DFT results

At the hybrid DFT (HSE06) level, AlIrTh (No. 189) shows a theoretical VBM–CBM gap of 0.00 eV. At the DFT (r2SCAN) level, Y_Rh in B2 AlRh (on 1 of 16 sublattice sites) shows a N(E) within ~0.4 eV of EF of 0.331 states/eV per atom. At the DFT (PBEsol) level, a (111)-oriented RhMn3 surface (No. 221) (4.1-Å-thick slab) shows a N(E) within ~0.2 eV of EF of 1.465 states/eV per atom. At the hybrid DFT (HSE06) level, the (001) surface of ScIrGa (Pnma) (7.5 Å film) shows a N(E) within ~0.2 eV of EF of 0.617 states/eV per atom. At the hybrid DFT (HSE06) level, a (10-10)-oriented Ga2Cu3Sc surface (No. 194) (3.6-Å-thick slab) (remark: doubtful) shows a N(E) within ~0.2 eV of EF of 0.473 states/eV per atom. According to hybrid DFT (HSE06), Bi_Ge (4-fold site) in Sn2Ge3SiN8 (No. 44) (on 1 of 6 sublattice sites) has a theoretical largest spacing between adjacent energy levels near the Fermi level of 0.273 eV and a theoretical gap between the highest occupied and lowest unoccupied levels of 0.000 eV. At the SevenNet-l3i5 (machine-learned potential) level, Sn_Ga (4-fold site) in Al4Ga3ZnCa2 (No. 115) (on 1 of 12 sublattice sites) shows an energy of substitution of 0.29 eV. At the DFT (r2SCAN) level, a (100)-oriented TeSe5 surface (No. 5) (10.5-Å-thick slab) shows a conduction band minimum below the vacuum level of 4.96 eV. According to PBEsol+D3, ZnCd4S5 (I-4) has a threshold energy for strong absorption (10 per micrometer) of 2.695 eV, a spectral reflectance at 589 nm of 21.64 %, a RI at 589 nm of 2.699, an Im(ñ) at 589 nm of 0.307, a RI at 193 nm of 1.951 and an Im(ñ) at 193 nm of 1.733. According to r2SCAN+SOC, In4Rh2IrSr (No. 12) has a N(E) within ~0.4 eV of EF of 0.488 states/eV per atom. According to hybrid DFT (HSE06), a (100)-oriented PdKCsH4 surface (No. 119) (9.1-Å-thick slab) has a theoretical VBM–CBM gap of 3.74 eV. According to optPBE-vdW, a (001)-oriented Sn2InAu8 surface (No. 12) (19.3-Å-thick slab) (remark: doubtful: it includes the strain energy of another functional's geometry) has a surface energy of 0.41 J/m². According to hybrid DFT (HSE06), the (10-10) surface of ScPd2AgGa2 (P-3m1) (7.6 Å film) has a N(E) within ~0.2 eV of EF of 0.473 states/eV per atom. According to PET-OMat-S (machine-learned potential), a (110)-oriented Al3Co2Mn surface (No. 123) (6.0-Å-thick slab) has a surface energy of 1.97 J/m². At the r2SCAN+rVV10 level, the (010) surface of Ga3AlSeTe5 (Cm) (6.2 Å film) shows a surface energy of 0.48 J/m². At the DFT (PBEsol) level, Ir4FeTa3 (No. 65) shows a net magnetization of 0.11 Bohr magnetons per atom. At the DFT (PBEsol) level, Al4Ga2Ba (No. 65) shows a bulk modulus K of 54 GPa. According to SevenNet-0+D3(BJ) (machine-learned potential), ZrAg2Sr2Se4S (No. 8) has a mean atomic volume of 24.1 Å³ per atom. According to DFT (PBEsol), the (11-20) surface of Rh3Cu (R-3m) (6.7 Å film) has a workfunction of 4.67 eV. At the DFT (r2SCAN) level, a (001)-oriented PbFCl-type NdSF surface (13.6-Å-thick slab) (remark: doubtful: the cell isn't fully relaxed) shows a surface energy of 0.57 J/m². According to PET-OMat-S (machine-learned potential), CuMn4Ti5 (No. 123) has a Hill shear modulus of 45.28 GPa, an isotropic Young's modulus in the Voigt–Reuss–Hill (VRH) scheme of 123.2 GPa, a C11 of 248.6 GPa, a C12 of 100.3 GPa, a C13 of 109.7 GPa and a C33 of 196.4 GPa. According to TM, Ga3ZnCa (No. 119) has a N(E) within ~0.2 eV of EF of 0.201 states/eV per atom. At the DFT (PBEsol) level, a (010)-oriented NiCa2 surface (No. 62) (5.9-Å-thick slab) (remark: doubtful) shows a N(E) within ~0.2 eV of EF of 0.583 states/eV per atom. At the r2SCAN+rVV10 level, GaAuCr4C2 (No. 187) (remark: doubtful: the cells may be in different spin or electronic states, so their differences needn't come from the stated change) shows a N(E) within ~0.4 eV of EF of 0.918 states/eV per atom. At the DFT (r2SCAN) level, Nb_W in Pt3W (No. 194) (on 1 of 6 sublattice sites) shows a cell parameter a of 5.528 Å, a c lattice constant of 4.637 Å, a mean distance between the dopant and its 12 nearest neighbours of 2.790 Å and a relative change in mean atomic volume of 0.397 %. At the DFT (r2SCAN) level, a (110)-oriented In4MgCa3 surface (No. 123) (10.5-Å-thick slab) (remark: doubtful: the cells may differ in a second way, such as a distortion that only some of them made, so their differences needn't come from the stated change) shows a vertical distance between the film's topmost and bottommost nuclei of 8.805 Å. At the SOGGA level, a (010)-oriented beta-CdUO4 surface (3.5-Å-thick slab) (remark: doubtful: it includes the strain energy of another functional's geometry) shows a surface energy of 0.35 J/m². At the HISS+SOC level, InZnCsP2 (No. 12) shows a theoretical VBM–CBM gap of 1.86 eV. At the rev-vdW-DF2 level, a (110)-oriented Ru2NbZr surface (No. 225) (9.0-Å-thick slab) (remark: doubtful) shows a N(E) within ~0.2 eV of EF of 0.627 states/eV per atom. According to GAM, V_Ag^0 (4-fold site) in Ag5F3Br2 (No. 12) (vs. pure elements, 30 atoms/cell) (remark: doubtful: it includes the strain energy of another functional's geometry) has an E_f of 0.84 eV. According to HISS, a (001)-oriented NiRu4 surface (No. 71) (19.6-Å-thick slab) has a N(E) within ~0.2 eV of EF of 0.564 states/eV per atom. At the hybrid DFT (HSE06) level, a neutral Cu interstitial in Pb5SSe2Te2 (C2/m) (30-atom cell) shows a theoretical largest spacing between adjacent energy levels near the Fermi level of 0.911 eV and a theoretical gap between the highest occupied and lowest unoccupied levels of 0.000 eV.